{"formula": "O/H:Ge(100)-(2×1) (one H on every dimer atom, 1.6 O nm⁻²)", "case": "1.28 nm² supercell", "xc": "HSE06//r2SCAN+rVV10", "remark": "a rebuilt layer, which a real surface needn't reach; r2SCAN+rVV10 missed its lab check on level shifts", "shift of the vacuum level from the unmodified surface (against the potential deep in the slab) [eV]": 0.08}